Compound	Symmetry	Method	Result
Y-Pt-Ga-Sn compound Y2Pt3GaSn4	P-4m2, no. 115	r2SCAN	4p-projected electron count per Ga site in the occupied bands 2.2; occupied Ga 4p band centre relative to EF -4.35 eV; 5s-projected electron count per Sn site in the occupied bands 1.3; occupied Sn 5s band centre relative to EF -8.36 eV; 5p-projected electron count per Sn site in the occupied bands 2.8; occupied Sn 5p band centre relative to EF -3.85 eV
CsSe2 (cesium selenide)	C2/c, no. 15	r2SCAN+rVV10	Se 4p PDOS at EF (states/eV/Se atom) 0.078
ZnCr(BO3)2	R-3, no. 148	r2SCAN+U	2p-projected electron count per O site in the occupied bands 5.0; O 2p-band center vs. VBM (occupied states) -3.58 eV
La-Ag-Al compound LaAg6Al2	P4/mmm, no. 123	r2SCAN	real part of the dielectric function at 633 nm -11; dielectric loss factor ε″ at 633 nm wavelength 15